Calculated properties

* oxidation of the Ga–Sb bond in the GaSb cluster model Ga(OH)2(H2O)-SbH2 by Br2 in aqueous solution, 3 further explicit waters, etchant at 1 mol/L, multistep oxidation: B3LYP-D4/C-PCM (remark: this method missed its lab check; a lower path may exist; a deeper minimum may come first, from which it would be higher; rough, as its top isn't a saddle; the metal has fewer neighbors than in many solids, so may react far more easily than its film; the metal may hold too few waters; ωB97M-V's barriers on metals are below measured ones) ΔG at 25 °C from the lower to the upper of the two points defining the ωB97M-V barrier 14.4 kJ/mol
* gas-phase ion-pair formation e⁻ + W(CO)4(NCMe) → W(CO)3(NCMe)⁻ (rearranged) + CO⁺ + e⁻, NCMe: acetonitrile: r2SCAN-D4//ωB97X-D3(BJ) (remark: not checked against measurements) E_th (thermochemical, 0 K) 13.66 eV